Simulation summary

Compound; Space group; System; Functional; Remark; Result
Mo3Si; Pm-3n, No. 223; V_Mo–Ar complex, V_Mo-trapped Ar, 10 Mo/4 Si coordination, V_Mo formation counted, referenced to Ar(g) and pure Mo; r²SCAN; not checked against measurements; "solution energy E_sol excluding zero-point energy 9.10 eV; heat of solution with zero-point correction 9.15 eV"
m-HfO2; -; Cu_i–C_O center, charge state -1, at the O site coordinated by 4 Hf at 2.14–2.25 Å; r²SCAN; such values missed their lab check; "initial-state O 1s ΔBE referenced to the defect-free host (1 atom, distance to defect center 2.4 Å, algebraic minimum over 2 nonequivalent sites at that distance) -0.22 eV; initial-state O 1s core-level binding energy shift relative to the pristine crystal for an atom 2.4 Å from the defect center (higher value of 2 inequivalent site types at that distance) 0.32 eV; initial-state O 1s ΔBE referenced to the defect-free host (1 atom, distance to defect center 2.6 Å, algebraic minimum over 2 nonequivalent sites at that distance) -0.48 eV; initial-state O 1s core-level binding energy shift relative to the pristine crystal for an atom 2.6 Å from the defect center (higher value of 2 inequivalent site types at that distance) -0.21 eV; O 1s EB(defective) − EB(pristine) in the initial-state picture for an atom 2.8 Å from the defect centre 0.57 eV; O 1s EB(defective) − EB(pristine) in the initial-state picture for an atom 2.9 Å from the defect centre -0.13 eV"
Mo; Im-3m; Al-S pair (Al on Mo's site and S on Mo's site), 108-site supercell; RPBE on rescaled r2SCAN geometries; "the same calculation in r2SCAN missed its lab check on indium's pairs in Cu and Ag; may not be converged with the k-mesh"; binding energy of the lowest-energy configuration found (positive = attractive) 0.025 eV
B1-phase AlN with B occupying 16.7% and Lu occupying 16.7% of cation sites; -; zero stress, one Al32B8Lu8N48 special quasirandom structure (SQS); DFT-LDA; not checked against measurements; a-axis lattice parameter 4.181 Å
monolayer WSe2; -; one impact of a neutral 50 eV Ar atom, launched straight down at a 0 K slab, toward a spot 0.1 Å from the middle of the widest space between top atoms, on a line 1.81 Å from one top Se and 1.94 Å from a second, depths counted down from the highest host atom, negative values lying above it; r2SCAN molecular dynamics; one trajectory, not a mean; "rise in potential energy 23 fs into the simulation 19.19 eV; rise in potential energy 28.7 fs into the simulation 19.92 eV; rise in potential energy 40.7 fs into the simulation 21.54 eV; rise in potential energy 61.7 fs into the simulation 20.38 eV; rise in potential energy 80.5 fs into the simulation 14.69 eV; rise in potential energy 92.2 fs into the simulation 17.14 eV"
a-InZnO (In:Zn = 1:1); -; "O atom (bonded to 4 In; 3.51 Å from the defect) at interstitial H (charge +1; as a hydroxyl; nearest metals In at 2.6 Å, In at 2.7 Å, In at 2.8 Å, Zn at 3.0 Å and In at 3.1 Å)"; LAK on r2SCAN geometries; "such values missed their lab check; a learned potential made the glass"; ¹⁷O NMR quadrupolar coupling parameter C_Q -1.32 MHz
hexagonal La2O3; P-3m1, No. 164; Si_La–N_O center, charge +2, on the O site with 4 La at 2.37 to 2.45 Å, atom: O with 1 N at 1.54 Å and 5 La at 2.62 to 2.94 Å, 1.5 Å from the defect; PBEsol ΔSCF on r2SCAN geometries; such values missed their lab check; "O 1s binding energy shift with respect to the corresponding site in the pristine bulk 2.31 eV; ΔEB(O 1s) relative to the perfect-crystal O site average 2.05 eV"
an N dangling bond (backed by two Si) near the interface of Si3N4 on the polar faces of Al0.25Ga0.75N; -; 2.8 Å into the amorphous Si3N4 from interface 1, the metal face, (0001), of Al0.25Ga0.75N against Si3N4; TASK; "one site in one model; one charge is only metastable; the glass itself may hold the carrier; the same calculation in HSE06 missed its lab check"; Fermi level position above the Al0.25Ga0.75N VBM where the stable charge state changes between +1 and 0 0.24 eV
amorphous Ga-Zn oxide (Ga:Zn = 1:1); -; "Ga atom (with a share of the trapped electrons; neighbours O at 1.83, 1.87 and 1.92 Å; nearest metal Zn at 2.48 Å; 1.68 Å from the defect) at an O vacancy (charge 0; the missing O was bonded to 1 Ga and 2 Zn; nearest metals Zn at 1.4 Å, Ga at 1.7 Å, Zn at 1.9 Å, Ga at 3.1 Å and Ga at 3.4 Å)"; r²SCAN; "not checked against measurements; a learned potential made the glass; with the core hole its sign may differ"; "initial-state contribution to the Ga 1s binding energy shift from the average over Ga atoms in the defect-free film 0.05 eV; initial-state gallium 1s core-electron binding energy minus that of the same atom without the defect 0.16 eV"
(2×1)-reconstructed Ge(100) surface with each dimer atom capped by one Cl; -; reacted Hf(NMe2)4 (turned into C8H24ClHfN4 (with Cl from the slab, on Ge)), surface coverage 0.78 nm⁻²; r2SCAN on r2SCAN+rVV10 geometries; other products may be lower; change in the vacuum energy level from the adsorbate-free to the adsorbate-covered surface -0.79 eV
hafnon (HfSiO4); -; V_Hf–F_O center, charge -3, atom: F with 1 Si at 1.62 Å and 1 Hf at 2.40 Å, part of the defect; PBEsol ΔSCF on r2SCAN geometries; such values missed their lab check, which had only other elements; F 1s core-level shift with respect to F_O in the +1 charge state -2.10 eV
hydroxylated (101) face of α-cristobalite SiO2 with 4.9 OH nm⁻² present as single silanols; -; "band of the symmetric Hf-C stretch of CH bonded to two C and Hf (mixed with the skeletal bend at Hf bonded to five C and three O; one mode per cell) at the reacting site before the step O-Hf(C5H5)(OH)2* + H2O → O-Hf(OH)3* + CpH (earlier: HfCp(NMe2)3 binds at O-H and loses NMe2 as HNMe2, then H2O replaces the grafted group's NMe2 with OH, releasing HNMe2 (twice)), cell covering 1.6 square nanometres"; r2SCAN+rVV10; less sure, as it couples to atoms that were held; relative weight of the specified vibration in the band 54 %
MoF2(ads) → MoF(ads) + F(ads) on Si-terminated Mo5Si3(110); -; -; harmonic transition-state theory on optB88-vdW//rev-vdW-DF2; "the same calculation in rev-vdW-DF2 missed its lab check on barriers; no saddle, as the path falls straight to the products"; "log10(kf/s⁻¹) at 200 °C 12.2; log10(kf/s⁻¹) at 300 °C 12.3; log10(kf/s⁻¹) at 400 °C 12.3; log10 of the reverse reaction rate per site in s⁻¹ at unit coverages and 300 °C 8.3"
adsorbate-free Cu(111); -; "O atom (in C4FeO4; bonded to C; one of 4 alike) of reacted Fe(CO)5 (split into C4FeO4 (on Cu) and CO (on Cu)), surface coverage 1.14 nm⁻²"; r2SCAN ΔSCF on r2SCAN+rVV10 geometries; "not checked against measurements; other products may be lower"; "ΔEB(O 1s) + Φ(adsorbate-free surface), relative to the average over 5 O bonded to C in gaseous Fe(CO)5 -3.61 eV; initial-state part of the O 1s shift (relative to O bonded to C in gaseous Fe(CO)5, a mean over 5 such atoms, after adding the adsorbate-free surface's work function) -0.67 eV; final-state (screening) part of the O 1s shift (relative to O bonded to C in gaseous Fe(CO)5, a mean over 5 such atoms, after adding the adsorbate-free surface's work function) -2.94 eV"
gaseous NbCl4(OtBu)⁻; -; doublet, anion of: (tert-butoxo)tetrachloroniobium; ωB97X-D3(BJ); -; "length of the shortest bond between central Nb and ligand Cl 2.356 Å; longest Nb(center)–Cl(ligand) distance 2.441 Å; Nb–O distance 1.834 Å; smallest Cl–Nb–Cl bond angle 88 degrees; widest Cl–Nb–Cl angle 174 degrees; smallest Cl–Nb–O valence angle 92 degrees"
amorphous Ga-Zn oxide (Ga:Zn = 1:5); -; "Zn atom (bonded to 3 O; to 4 O without the defect; 2.11 Å from the defect) at an O vacancy (charge 0; the missing O was bonded to 2 Ga and 1 Zn; nearest metals Ga at 1.5 Å, Ga at 1.5 Å, Zn at 2.1 Å, Zn at 3.0 Å and Zn at 3.4 Å)"; r²SCAN; "such values missed their lab check; a learned potential made the glass"; "⁶⁷Zn NMR quadrupolar coupling parameter C_Q 39.8 MHz; quadrupolar asymmetry 0.44"
[Ti(C2O4)3]²⁻ in aqueous solution; -; "distorted octahedral, singlet, ligand bound by 6 carboxyl O; ligand, in any protonation state: oxalate"; B3LYP-D4/C-PCM with no outer waters; -; bond length r(Ti–O) to the ligand's carboxyl group 1.967 Å
Ta4N3; I4/mmm, No. 139; Sn_Ta, ordered-vacancy NaCl-type structure, most stable of the symmetry-inequivalent sites; optB86b-vdW on r2SCAN geometries; not checked against measurements; defect formation energy of dissolved Sn, chemical potentials fixed by bulk Sn and bulk Ta 4.38 eV
wurtzite AlN in which Mg replaces 12.5% of the cations and 4.17% of the N sites are left vacant for charge compensation; -; zero external stress, single Al42Mg6N46 SQS cell, lowest-lying free (unconstrained) switching path found, 48-f.u. cell; r2SCAN+rVV10; not checked against measurements; barrier height for polarization switching 72.0 meV per formula unit
a-InZnO (In:Zn = 1:2); -; O atom (of those within 4 Å) whose 1s level changes most at an O vacancy holding two H (charge 0); LAK on r2SCAN geometries; "such values missed their lab check; a learned potential made the glass; some sites include a lasting rearrangement of the glass"; "mean magnitude of the ¹⁷O quadrupolar coupling constant C_Q over 8 sites 3.42 MHz; unsigned ¹⁷O QCC (C_Q), min. over 8 sites 1.60 MHz; ¹⁷O NMR quadrupolar coupling magnitude abs(C_Q), highest of 8 sites 5.36 MHz; variability (1 SD) in the magnitude of the ¹⁷O QCC (C_Q) across 8 sites 1.15 MHz; average absolute ¹⁷O quadrupole coupling constant C_Q for the 3 sites where O is bonded to 2 In and 1 Zn 4.03 MHz; average absolute ¹⁷O quadrupole coupling constant C_Q for the 3 sites where O is bonded to 2 In and 2 Zn 2.66 MHz"
Al3Ni2; P-3m1, No. 164; Co diffusing by the vacancy mechanism, Ni-site substitutional–vacancy pair, vacancy also on the Ni site; RPBE on r2SCAN geometries; "not checked against measurements; activation energies built on it missed their lab check"; "migration energy in the (001) plane 2.55 eV; upper bound on the barrier to 3D long-range migration, Em 2.59 eV; highest transition-state energy among the impurity hops, referenced to the ground-state impurity–vacancy complex 2.55 eV"
amorphous In-Ga-Zn oxide (In:Ga:Zn = 5:1:6); -; "O atom (neighbours Zn at 1.91 Å (which has 4 O), Zn at 1.93 Å (4 O), In at 2.11 Å (4 O); 2.7 Å from the defect) at interstitial H (charge -1; as H on metal; nearest metals Zn at 1.7 Å, In at 1.9 Å, Zn at 2.2 Å, Zn at 3.3 Å and In at 3.5 Å)"; LAK ΔSCF on r2SCAN geometries; "not checked against measurements; a learned potential made the glass; usually not the lowest form at this charge; without the cell's charged background, about 0.2 eV higher per unit of positive charge"; O 1s BE shift vs. mean O BE of the defect-free film -0.35 eV
gaseous HfEtCl; -; name: chloro(ethyl)hafnium; G0W0@ωB97X-D3(BJ)//ωB97X-D3(BJ); "not checked against measurements; the spin-orbit correction may lower a closed shell slightly too much"; "binding energy of occupied level 1, counted from the highest, with levels of like energy grouped 7.0 eV; binding energy of occupied level 2, counted from the highest, with levels of like energy grouped 9.7 eV; binding energy of occupied level 3, counted from the highest, with levels of like energy grouped 11.9 eV; binding energy of occupied level 4, counted from the highest, with levels of like energy grouped 12.6 eV; binding energy of occupied level 5, counted from the highest, with levels of like energy grouped 13.1 eV; binding energy of occupied level 6, counted from the highest, with levels of like energy grouped 13.8 eV"
Ir(CH3C(O)CHC(CH2)O)(acac)2 adsorbed on Ir(100); -; acac: acetylacetonate; rev-vdW-DF2; -; "shortest bond from adsorbate Ir to surface Ir 2.56 Å; nearest-neighbour C_ads–Ir_surf distance 2.14 Å; nearest-neighbour O_ads–Ir_surf distance 2.08 Å; maximum C-C bond length within the adsorbate 1.52 Å; d_max(Ir-O) within the adsorbate 2.01 Å; d_max(C-O) within the adsorbate 1.42 Å"